Calculated properties

crystal & functional & remark & result \\
\hline
amorphous Te$_{0.45}$Ge$_{0.21}$S$_{0.21}$Sb$_{0.13}$ & r2SCAN with HSE06's shift & a learned potential made the glass; this method failed a lab check: Tauc gap, between like materials & calculated Tauc gap 0.833 eV \\
amorphous Si62Zr22Ca16 oxide & r2SCAN with HSE06's shift & a learned potential made the glass & calculated Tauc gap 6.05 eV; refractive index at 633 nm 1.646 \\
amorphous Zr$_{0.95}$Ta$_{0.05}$O$_{2.02}$ & r2SCAN with HSE06's shift & a learned potential made the glass & calculated Tauc gap 5.02 eV; refractive index at 633 nm 2.218 \\
amorphous silicon aluminum oxynitride (Si$_{0.51}$Al$_{0.49}$O$_{1.602}$N$_{0.102}$) & r2SCAN with HSE06's shift & a learned potential made the glass & calculated Tauc gap 6.00 eV; refractive index at 633 nm 1.577 \\
amorphous Si$_{0.5}$B$_{0.33}$Al$_{0.17}$O$_{1.75}$ & r2SCAN with HSE06's shift & a learned potential made the glass & calculated Tauc gap 7.36 eV; refractive index at 633 nm 1.487 \\
amorphous aluminum silicon oxynitride (Al$_{0.6}$Si$_{0.4}$O$_{1.016}$N$_{0.456}$) & r2SCAN with HSE06's shift & a learned potential made the glass & calculated Tauc gap 5.31 eV; refractive index at 633 nm 1.770 \\
amorphous Se$_{0.68}$Ge$_{0.16}$As$_{0.09}$P$_{0.07}$ & r2SCAN with HSE06's shift & a learned potential made the glass; this method failed a lab check: Tauc gap, between like materials & calculated Tauc gap 1.64 eV \\
amorphous In$_{0.52}$Al$_{0.24}$Sn$_{0.24}$O$_{1.62}$ & r2SCAN with HSE06's shift & a learned potential made the glass & calculated Tauc gap 2.49 eV; refractive index at 633 nm 2.017 \\
amorphous Bi$_{0.57}$Nb$_{0.25}$Ga$_{0.18}$O$_{1.75}$ & r2SCAN with HSE06's shift & a learned potential made the glass & calculated Tauc gap 3.59 eV; refractive index at 633 nm 2.286 \\
amorphous Hf$_{0.54}$Ti$_{0.35}$Y$_{0.11}$O$_{1.94}$ & r2SCAN with HSE06's shift & a learned potential made the glass & calculated Tauc gap 4.32 eV; refractive index at 633 nm 2.184 \\
amorphous Si$_{0.8}$Al$_{0.12}$Ca$_{0.08}$O$_{1.86}$ & r2SCAN with HSE06's shift & a learned potential made the glass & calculated Tauc gap 7.15 eV; refractive index at 633 nm 1.501 \\
amorphous Ta$_{0.65}$Al$_{0.35}$O$_{2.15}$ & r2SCAN with HSE06's shift & a learned potential made the glass & calculated Tauc gap 4.73 eV; refractive index at 633 nm 1.994 \\